First-principles data

## V2WSi2 (vanadium tungsten silicide) (space group P4/mbm, No. 127)
PBEsol results
min. optical phonon freq. at Γ (imag. as negative): 97.06 1/cm